formula; symmetry; method; result
VSeTe; P-6m2; PBE+D3(BJ); "ρ 6.687 g/cm³; mean NN distance 2.584 angstrom; cell length a 3.402 angstrom; unit-cell parameter c 12.76 angstrom; ⟨dNN⟩ (V site, 6-fold coordination) 2.584 angstrom"
trigonal Zr2Pt2SSe7; P3m1; PBE+D3(BJ); "ρ 7.299 g/cm³; mean NN distance 2.578 angstrom; cell length a 3.714 angstrom; unit-cell parameter c 22.05 angstrom; ⟨dNN⟩ (Zr site, 6-fold coordination) 2.657 angstrom"
HfNb4N5; Immm; PBEsol; "ρ 9.637 g/cm³; mean NN distance 2.180 angstrom; cell length a 3.097 angstrom; b 4.361 angstrom; unit-cell parameter c 15.83 angstrom; ⟨dNN⟩ (Hf site, 6-fold coordination) 2.174 angstrom"
orthorhombic Co6GeSi5; Pmm2; PBEsol; "ρ 7.047 g/cm³; mean NN distance 2.335 angstrom; cell length a 2.736 angstrom; b 3.404 angstrom; unit-cell parameter c 14.34 angstrom; ⟨dNN⟩ (Co site, 10-fold coordination) 2.487 angstrom"